Calculated properties

According to LDA, the TiCuAl2(1 0 0) surface (Pmn21) (thickness t = 4.1 Å) has an electronic density of states near the Fermi level (within about 0.2 eV) of 0.863 states/eV per atom. At the RPBE level, CoNiCu (P3m1) shows an electronic density of states near the Fermi level (within about 0.2 eV) of 1.040 states/eV per atom, a ⟨vF⟩ of 3.117 10⁵ m/s, a spin polarization around the Fermi energy of -67.47 % and a largest atomic spin magnetic moment of 1.611 μ_B. According to LDA, the NiZnGaBi(11-20) surface (P3m1) (thickness t = 6.1 Å) has an electronic density of states near the Fermi level (within about 0.2 eV) of 0.553 states/eV per atom. At the WC level, a (10-10) film of BN (about 9 Å thick, with Al for the outermost B) shows an electronic density of states near the Fermi level (within about 0.2 eV) of 0.131 states/eV per atom. At the WC level, the Si2CGe(1 0 0) surface (Pmn21) (thickness t = 5.2 Å) shows an electronic density of states near the Fermi level (within about 0.2 eV) of 0.452 states/eV per atom. At the r2SCAN+SOC level, SrPtZnGa (R3m) shows an electronic density of states near the Fermi level (within about 0.2 eV) of 0.409 states/eV per atom and a ⟨vF⟩ of 6.467 10⁵ m/s. At the r2SCAN+D4 level, the (001) surface of AuSb2 (Pa-3) (13.6 Å film) shows an electronic density of states near the Fermi level (within about 0.2 eV) of 0.359 states/eV per atom. According to PBE, the (010) surface of CoCuGaAs (Pmn21) (11.5 Å film) has an electronic density of states near the Fermi level (within about 0.2 eV) of 0.617 states/eV per atom. At the PBE level, Zr2Ni (I4/mcm) shows an electronic density of states near the Fermi level (within about 0.2 eV) of 1.020 states/eV per atom. According to PBEsol, the (11-20) surface of MnTiSb2 (P-3m1) (8.0 Å film) has an electronic density of states near the Fermi level (within about 0.2 eV) of 0.724 states/eV per atom, a spin polarization around the Fermi energy of 7.94 % and a largest atomic spin magnetic moment of 3.734 μ_B. At the RPBE level, the ordered Sn0.5Si0.5(1 0 0) surface (I-4m2) (thickness t = 16.1 Å) shows an electronic density of states near the Fermi level (within about 0.2 eV) of 0.411 states/eV per atom. At the PBEsol level, the diiron arsenide(1 0 0) surface (P4/nmm) (thickness t = 3.6 Å) shows an electronic density of states near the Fermi level (within about 0.2 eV) of 0.822 states/eV per atom, a spin polarization around the Fermi energy of -47.35 % and a largest atomic spin magnetic moment of 2.285 μ_B.